[r2SCAN+rVV10] 3-layer stack of WSi2N4 in AbBcBbA BcCaCcB AbBcBbA stacking, sites labeled bottom to top, uppercase for anions and lowercase for cations: vdW gap d_vdW between layers 1 and 2 from the bottom (atomic plane to atomic plane) = 2.993 Å, vdW gap d_vdW between layers 2 and 3 from the bottom (atomic plane to atomic plane) = 2.993 Å
[r2SCAN+rVV10] F-terminated α-Al2O3(0001) (15.3 F/nm²), ligand transfer F* + Sn(acac)2 → acac* + SnF(acac), which hands acac to a top Al atom (originally bonded to 3 O and 3 F), 1.37 nm^2 surface supercell: ΔZPE of adsorption before reaction = 0 eV, zero-point vibrational energy correction to the overall reaction energy, separated reactants to separated products = -0.03 eV
[LDA] perovskite-phase CaHfO3, film orientation: (111), biaxial strain: 0%, SG: P21/c (remark: not checked against measurements): strain energy with respect to the stress-free structure = 12.5 meV per formula unit, average in-plane stress (tensile positive) = 1.8 GPa
[optB88-vdW//rev-vdW-DF2] an adlayer of atomic Al on Rh(211), 1.07 nm² cell (remark: not checked against measurements): integral formation energy per adsorbate at 0.9 nm⁻², Al(s) reference = -2.16 eV, integral formation energy per adsorbate at 3.7 nm⁻², Al(s) reference = -2.13 eV, integral formation energy per adsorbate at 5.6 nm⁻², Al(s) reference = -2.03 eV, integral formation energy per adsorbate at 7.5 nm⁻², Al(s) reference = -1.88 eV, integral formation energy per adsorbate at 11.2 nm⁻², Al(s) reference = -1.69 eV, integral formation energy per adsorbate at 15.0 nm⁻², Al(s) reference = -1.28 eV
[rev-vdW-DF2//r2SCAN+rVV10] otherwise clean Si(001)-2×1, with one Ga atom as the first atom's partner in its dimer, reaction H* + H* → H2(g) (recombinative desorption) at neighbouring atoms of two dimers in one row (Si-H and Si-H), 2.36 nm² cell (remark: not checked against measurements; a bare dimer is flat rather than buckled in some state): reaction energy including product desorption = 1.80 eV, ΔE(ads. products), pre-desorption reaction energy = 1.96 eV
[CCSD(T)//ωB97X-D3(BJ)] gas-phase dissociative electron attachment e⁻ + ZrCl(OMe)2 → ZrCl(OMe) + OCH3⁻ (remark: not checked against measurements; a ground state's spin is unsure): thermodynamic energy threshold E_thr at 0 K = 3.82 eV
[PBE0-D3(BJ) on r2SCAN+rVV10 geometries] Si32P4O74 model of phosphosilicate glass with one phosphorus atom per eight silicon atoms, reaction P=O + HF → P(F)-OH of one molecule with one P=O bond, at one 1.46 Å bond picked as typical, with the attacked P bonded to 4 O, and the double bond's O to 1 P (remark: barely checked against measurements; the glass is a bond-switching model; probably about 0.2 eV too low, to judge by coupled cluster on molecules): E(TS) − E(free molecule) − E(empty glass) = 0.72 eV, E_a (from the molecule's lowest state next to the bond) = 1.25 eV
[LAK on r2SCAN geometries] amorphous In-Ga oxide (In:Ga = 3:1), Ga atom (bonded to 5 O; 3.66 Å from the defect) at an O vacancy (charge +2; the missing O was bonded to 3 In; nearest metals In at 2.3 Å, In at 2.4 Å, In at 2.5 Å, In at 2.8 Å and Ga at 3.7 Å) (remark: such values missed their lab check; a learned potential made the glass): nuclear quadrupole coupling constant C_Q of ⁷¹Ga = 21.8 MHz
[HSE06] Si (elemental silicon), Zn in an interstitial position, using elemental reference phases for the atomic chemical potentials (remark: a lower state may be missing; not checked against measurements): formation energy for E_F in the middle of the band gap = 2.54 eV, equilibrium charge state for a mid-gap Fermi level = 1 e, formation energy at the VBM for charge state +2 = 1.64 eV, formation energy at the VBM for charge state +1 = 1.97 eV, formation energy at the VBM for charge state 0 = 2.69 eV
[rev-vdW-DF2] one Pt atom on suspended single-layer 1H-NbS2 with two vertically aligned S vacancies, one per face (remark: not checked against measurements; leaving the opening costs more): energy barrier for passing through the monolayer from the landing site = 1.18 eV
[r2SCAN-D4/SMD//B3LYP-D4] Si-O bond breaking by NH3(aq) in SiO2 modeled as a Si(OSiH3)2F-OSiH3 cluster, extra explicit waters: 3, etchant: 1 M, mechanism: associative (remark: this method missed its lab check): effective activation Gibbs energy at 25 °C (maximum rise above the lowest preceding minimum, reactants included) = 67.0 kJ/mol, log10 of the Eyring rate constant per bond (s⁻¹) at 25 °C and 1 M etchant = 1.0
[RPBE on rescaled r2SCAN geometries] CoSi (cobalt monosilicide) (P2_13, No. 198), free-standing (100) nanofilm (thickness 0.66 nm), 12 atomic planes, top and bottom Co/Si-terminated and truncated 0.87 Å above the next Co/Si plane, ordered F adatoms on the top face at a coverage of 5.2 nm⁻², 300 K, in-plane transport along the less conducting <100> axis (remark: not checked against measurements; functionals differ widely on its moments): width-normalized ballistic conductance = 1.86 G₀/nm, ballistic Landauer conductance per cross-sectional area G/A = 0.216 ×10¹⁵ S/m², ballistic G/A as a fraction of the bulk value = 2.86, fraction of bulk conductivity at the same constant scattering time = 2.66, percentage of ballistic conductance carried by majority-spin electrons = 87 %
[RPBE-D3//r2SCAN+rVV10] aniline adsorbed on bare GaN(10-10), coverage 1.01 × 10¹⁴ cm⁻², molecular state (remark: not checked against measurements): E_ads (negative for stable adsorption) = -1.74 eV
[ωB97M-V/SMD//B3LYP-D4] Y-O bond-breaking reaction in aqueous etching of Y silicate by the F⁻ ion (cluster model Y(OH)2(H2O)-OSi(OH)3), microsolvated by 3 extra waters, 1 mol/L etchant, metal binds the entering ligand first (remark: this method missed its lab check; the change with temperature is unreliable; rough, as its top isn't a saddle; the metal has fewer neighbors than in many solids, so may react far more easily than its film; the metal may hold too few waters; ωB97M-V's barriers on metals are below measured ones; forms with a further bridge, which can be much lower, were left out): effective activation Gibbs energy at 80 °C (maximum rise above the lowest preceding minimum, reactants included) = 42.5 kJ/mol, log10 of the Eyring rate constant per bond (s⁻¹) at 80 °C and 1 M etchant = 6.6
[LAK on r2SCAN geometries] amorphous multicomponent oxide with In, Ga and Zn cations in a mole ratio of 4:2:3, O atom (bonded to 1 In and 2 Ga at 1.84 to 2.21 Å), melt-quench model no. 1, without defects (remark: such values missed their lab check; a learned potential made the glass): NQCC C_Q for ¹⁷O = -4.63 MHz
[r2SCAN] TiN (titanium(III) nitride) (Fm-3m, No. 225), Ar in an interstitial position, most stable site, Ar takes a site of N and pushes that atom out, Ar next to 6 N and 6 Ti, host N displaced off the lattice sites: Ar LVM energy (lowest of 3 modes, fixed host) = 30 meV, intermediate ħω of the three localized Ar modes in a rigid host lattice = 35 meV, ħω_max of the three Ar modes (fixed host) = 42 meV
[PBEsol on rescaled r2SCAN geometries] TaN (tantalum(III) nitride) (P-6m2, No. 187), one O atom captured by the Ta monovacancy (remark: not checked against measurements): common logarithm of the vacancy content per matrix atom that puts half of the O in O–vacancy complexes at 100 °C = -17.7, common logarithm of the vacancy content per matrix atom that puts half of the O in O–vacancy complexes at 400 °C = -10.2, common logarithm of the vacancy content per matrix atom that puts half of the O in O–vacancy complexes at 800 °C = -6.8
[ωB97M-V//r2SCAN+rVV10] amorphous SiO2 surface with an OH density of 4.1 nm⁻², reaction O-H* + Hf(OiPr)4 → O-Hf(OiPr)3* + iPrOH (Hf(OiPr)4 = tetraisopropoxohafnium) at a full inhibitor layer of bis(dimethylamino)dimethylsilane (bound by SiMe2(NMe2)2 + H* → SiC4H12N* + C2H7N; 2.1 per nm²), less one molecule per cell,, simulation cell cross-section 1.45 nm² (remark: not checked against measurements; one patch of a glass that a learned potential made; the reference layer relaxed to a lower form; the slab has a lower form): energy change of reaction from isolated reactants to adsorbed products = -2.05 eV
[r2SCAN ΔSCF on r2SCAN+rVV10 geometries] OH-terminated amorphous HfO2 (6.7 OH nm⁻²), N atom (bonded to 2 H and N, and to Hf of the surface) of intact adsorbed N2H4, surface coverage 0.84 nm⁻² (remark: its lab check passed, but had no case like this; one small patch, and a learned potential made the glass): N 1s core ionization energy (relative to the vacuum level of the surface with no adsorbate, calibrated using one experimental peak) = 405.92 eV
[PBEsol ΔSCF on r2SCAN+rVV10 geometries] a-Si3N4 with 4.3 NH2 sites and 4.3 NH sites per nm² of surface, surface Si atom (bonded to 4 N, and to N of the adsorbate; 1.7 Å below the adsorbate-free surface's top heavy atom) beside intact adsorbed NH3, surface coverage 0.86 nm⁻² (remark: its lab check passed, but had no case like this; one small patch, and a learned potential made the glass; the surface is metastable, as it has a lower form): Si 2p3/2 core ionization energy (relative to the vacuum level of the surface with no adsorbate, calibrated using one experimental peak) = 105.37 eV, Si 2p3/2 binding energy shift relative to the substrate peak = 0.27 eV
[ωB97M-V//ωB97X-D3(BJ)] gas-phase dissociative electron attachment e⁻ + W(CO)4(NCMe) → W(CO)3(NCMe)⁻ + CO, NCMe: acetonitrile (remark: not checked against measurements): thermodynamic energy threshold E_thr at 0 K = 0.20 eV
[ωB97M-V//ωB97X-D3(BJ)] gas-phase dissociation Fe(chd)(CO)2⁺ → Fe(chd)(CO) + CO⁺, chd: 1,3-cyclohexadiene (remark: not checked against measurements; the double hybrid and the other functionals disagree; spin-contaminated): fragmentation energy at 0 K = 9.18 eV
[HSE06] an O vacancy with added 2 H near the interface of amorphous Al2O3 on amorphous InGaZn4O7, 1.9 Å into the amorphous Al2O3 from interface 1 (remark: one site in one model; shallow levels aren't counted; the passivant doesn't stay bonded at the defect; its depth differs with its charge): most stable defect charge state with the Fermi energy at the amorphous InGaZn4O7 valence-band edge = 4 e, equilibrium defect charge in the n-type limit, E_F = E_C of amorphous InGaZn4O7 = 2 e
[r2SCAN+rVV10] P42/nmc-phase Hf0.5Zr0.5O2 whose cation sites are 6.25% Co and whose O sites are 3.12% vacant, the vacancies compensating the dopant, zero stress, one Hf15Zr15Co2O62 special quasirandom structure (SQS) (remark: not checked against measurements): shortest edge length of the pseudo-cubic unit cell = 5.063 Å, middle pseudocubic lattice parameter = 5.069 Å, longest pseudocubic lattice parameter = 5.151 Å
[HSE06 on r2SCAN geometries] amorphous phase of InGaZnO4 (3 K/ps quench), O atom (neighbours Ga at 1.80 Å (which has 3 O), Ga at 1.83 Å (4 O), Zn at 2.01 Å (4 O); 2.52 Å from the defect) at an O vacancy (charge +1; the missing O was bonded to 3 Ga; nearest metals Ga at 1.9 Å, Ga at 1.9 Å, Ga at 2.2 Å, Ga at 2.9 Å and Zn at 3.4 Å) (remark: a learned potential made the glass; this form is never the stable one in HSE06): s contribution to the local spin moment in the PAW sphere = 0.005 electrons, p-orbital spin population in the atom's PAW sphere = 0.060 electrons
[r2SCAN with HSE06 band edges] alpha-AlF3 (R-3c), interstitial N, with the pure elements as reservoirs (remark: a lower state may be missing; not checked against measurements): formation energy for E_F in the middle of the band gap = 5.55 eV, equilibrium charge state for a mid-gap Fermi level = 0.00 e
[r2SCAN+rVV10//rev-vdW-DF2] CH3N(C)CHCHN(CH2)CH2 on Ni-terminated delta-Ni2Si(100) (axes b < a < c) (remark: the same calculation in rev-vdW-DF2 missed its lab check): formation energy E_f with respect to gaseous CH4, NH3 and H2 = 8.19 eV
[DD-r2SCAN] AlN (aluminium nitride), Y dopant on an Al site paired with H in an interstitial position, lowest-energy configuration for each charge state (remark: not checked against measurements): lowest principal elastic dipole moment at charge -1 and E_F = E_v (positive sign: defect expands the lattice) = 14.8 eV, middle eigenvalue of the elastic dipole tensor, charge state -1, E_F at the valence band maximum (positive for lattice expansion) = 23.5 eV, largest principal value of the elastic dipole tensor in charge state -1 with the Fermi level at the VBM (positive for lattice expansion) = 30.5 eV
[optB88-vdW//rev-vdW-DF2] H* on Ru(0001) with 2.0 pre-adsorbed CH2CHCHCH2* per nm², cell cross-section 1.02 nm^2 (remark: the same calculation in rev-vdW-DF2 missed its lab check on clean surfaces): formation energy relative to H2(g) = -0.52 eV, adsorption energy penalty vs. the clean surface (positive = weaker binding) = 0.04 eV
[scalar-relativistic ωB97M-V] B + Mg system (two neutral atoms in free space), lowest-energy electronic solution found, vs. two non-interacting atoms (remark: not checked against measurements): interatomic potential at 0.07 Å = 7905.9 eV, interatomic potential at 0.1 Å = 4724.9 eV, interatomic potential at 0.125 Å = 3322.8 eV, interatomic potential at 0.15 Å = 2446.1 eV, interatomic potential at 0.2 Å = 1468.6 eV, interatomic potential at 0.25 Å = 981.0 eV
[ωB97X-D3(BJ)] gaseous Ga(OMe), name: methoxogallium: net atomic charge of gallium in the Hirshfeld scheme = 0.29 e, methoxo ligand charge (Hirshfeld) = -0.29 e
[ωB97X-D3(BJ)] gaseous AlEt, name: ethylaluminium: Al(center)–C(ligand) distance = 1.991 Å